| Crystal | Case | Method | Remark | Result |
|---|---|---|---|---|
| perovskite CaTiO3 with 2 Na for Ca and 1 O vacancy in 8 formula units | lowest arrangement found, stress-free, space group P1, pseudocubic axes a ≤ b ≤ c | LDA | not checked against measurements | lattice constant a 3.754 Å; b lattice parameter 3.764 Å; length of lattice vector c 3.792 Å; V per formula unit 53.57 Å³ |
| (Zn, Ge)-codoped AlN in the rocksalt structure (12.5% and 12.5% of cation sites, respectively) | fully relaxed, single Al36Zn6Ge6N48 SQS | LDA | not checked against measurements | a 4.063 Å |
| rutile TiO2 codoped with 1 Zn_Ti and 2 Ta_Ti per 16 f.u. | space group Cm, lowest-energy configuration sampled, fully relaxed at zero pressure, a ≤ b in the parent rutile frame | LDA | not checked against measurements; the rutile cell can't hold a distortion that may lower it | lattice constant a 4.582 Å; b lattice parameter 4.582 Å; length of lattice vector c 2.941 Å; V per formula unit 30.87 Å³ |
| Ruddlesden-Popper Sr4Ti3O10 with 4 Sr replaced by Pb per 2 formula units | minimum-energy arrangement found, unstressed, space group P1, Ruddlesden-Popper parent axes a ≤ b | LDA | not checked against measurements | lattice constant a 3.849 Å; b lattice parameter 3.912 Å; length of lattice vector c 27.999 Å; V per formula unit 210.20 Å³; mean metal–anion–metal bridging angle between octahedra 170.7 deg; greatest deviation of any interaxial angle from 90° 4.2 deg |